First-principles data

Formula; Space group; Functional; E_f [eV per atom]
yttrium titanium oxide (Y₃Ti₄O₁₂); Im3̄m; r2SCAN; -3.40
HgAg₂SiTe₂Se₂; C2; HSE06; -0.28
yttrium cobalt phosphide (YCo₆P₄); P6̄m2; r2SCAN; -0.69
Au3Cd5; I4/mcm; r2SCAN; -0.21
samarium platinum germanide (SmPtGe₂); Immm; r2SCAN; -0.97
manganese tantalum oxide (MnTaO₄); P2₁/c; r2SCAN; -2.65
titanium tungsten carbide (Ti₄WC₅); C2/m; r2SCAN; -0.83
zinc beryllium selenide (ZnBe₃Se₄); P4̄3m; r2SCAN; -0.89